[r2SCAN+rVV10] Si(100)-(2×1), with one H on each dimer atom, etch step (*Si)2(*SiH)GeH + F2(g) → (*Si)2GeHF + *SiHF (F2 breaking the Ge-Si dimer bond; Ge in place of the reacting Si atom), 1.18 nm² cell (remark: not checked against measurements): reaction energy with the separated reactants as the zero of energy = -7.01 eV, reaction energy ΔE = E(product) − E(separated reactants), most favorable site found = -7.17 eV
[rev-vdW-DF2] CoO(acac)(a) → CoO(a) + acac(a) on cobalt(0001), acac: acetylacetonate (remark: the saddle has no imaginary mode on a rigid slab): transition-state Co–O bond length for the bond being broken = 2.57 angstrom, net charge on the adsorbate at the saddle point (Bader partitioning) = -1.68 e, zero-point energy contribution to the forward activation barrier = -0.08 eV
[rev-vdW-DF2 with HSE06 band edges] 2H-WSe2 (P63/mmc), interstitial Pt, with the pure elements as reservoirs (remark: a lower state may be missing; not checked against measurements): defect formation enthalpy with the Fermi energy at midgap = 2.30 eV, favored charge state for the Fermi level at the gap center = 0.00 e
[DFT-r2SCAN] Sb interstitial in a-Si3N4, charge state q = +1, lowest-energy site per supercell, averaged over supercells (remark: this method missed its lab check; a learned potential made the glass; the guest binds to a flaw of the glass in some cells): first-neighbour distance of the Sb atom = 2.15 angstrom